Computed values

formula	method	remark	N-H distance (broken bond, in the product) [Å]	N-H Mayer bond order (broken bond, in the product)	Pt-N Mayer bond order (new bond in the product)
gas-phase oxidative addition of NH<sub>3</sub> to Pt(CH<sub>3</sub>)<sub>2</sub>(CO)<sub>2</sub> to form PtH(CH<sub>3</sub>)<sub>2</sub>(NH<sub>2</sub>)(CO)<sub>2</sub>	ωB97X-D3(BJ)	the path may end in a higher isomer of the product	3.71	0.11	0.66